Computed values

According to r2SCAN+rVV10, the (100) surface plane of WZrSi (space group Pnma) (10.4 Å thick) has a DOS near EF (about ±0.2 eV) of 0.615 states/eV per atom.
At the HISS level, a (010) film of Pt5In (about 12 Å thick, with Ni for the outermost Pt) shows a DOS near EF (about ±0.2 eV) of 0.292 states/eV per atom, a spin polarisation in the vicinity of the Fermi level of 12.10 % and a largest local magnetic moment (spin contribution) of 0.945 Bohr magnetons.
At the HSE06 level, the (101) surface plane of ZnPt5Rh4 (space group P4/mmm) (5.4 Å thick) shows a DOS near EF (about ±0.2 eV) of 0.872 states/eV per atom.
At the PBEsol level, PbCoRuO6 (space group P312) shows a DOS near EF (about ±0.2 eV) of 0.413 states/eV per atom, a spin polarisation in the vicinity of the Fermi level of 44.57 %, a shear modulus (VRH average) of 51.53 GPa, a Young's modulus E in the Hill approximation of 129.9 GPa, an elastic tensor component C11 of 236.9 GPa and an elastic tensor component C12 of 107.8 GPa.
According to PBEsol, NiPd2Co2 (space group I4mm) has a DOS near EF (about ±0.2 eV) of 1.089 states/eV per atom, a spin polarisation in the vicinity of the Fermi level of -64.77 %, a shear modulus (VRH average) of 93.22 GPa, a Young's modulus E in the Hill approximation of 245.0 GPa, an elastic tensor component C11 of 379.8 GPa and an elastic tensor component C12 of 107.7 GPa.
At the HSE06 level, the (10-11) surface of Ca4Ga2Al (space group R-3m) (13.1 Å film) shows a DOS near EF (about ±0.2 eV) of 0.621 states/eV per atom.
According to r2SCAN, the (0001) surface plane of Fe2Ru2V3 (space group R-3m) (5.9 Å thick) (remark: doubtful) has a DOS near EF (about ±0.2 eV) of 0.870 states/eV per atom, a spin polarisation in the vicinity of the Fermi level of -32.88 % and a largest local magnetic moment (spin contribution) of 2.918 Bohr magnetons.
According to WC, the (10-10) surface of TiNbAl (space group P63/mmc) (7.9 Å film) (remark: doubtful) has a DOS near EF (about ±0.2 eV) of 1.047 states/eV per atom.
According to r2SCAN, the (010) surface plane of Ta2HfC2 (space group Immm) (8.6 Å thick) has a DOS near EF (about ±0.2 eV) of 0.364 states/eV per atom.
At the r2SCAN+rVV10+SOC level, an atomically thin sheet of ReWSSe3 (space group Pmn21) (thickness of 2 layers) (remark: doubtful: the cells may differ in a second way, such as a distortion that only some of them made, so their differences needn't come from the stated change) shows a DOS near EF (about ±0.2 eV) of 0.450 states/eV per atom.
According to r2SCAN, the (10-10) surface plane of Al3CuY3Si2 (space group P-62m) (17.8 Å thick) has a DOS near EF (about ±0.2 eV) of 0.401 states/eV per atom.
At the r2SCAN level, the (100) surface of SrLa4Se5 (space group I4/mmm) (8.5 Å film) shows a DOS near EF (about ±0.2 eV) of 0.557 states/eV per atom.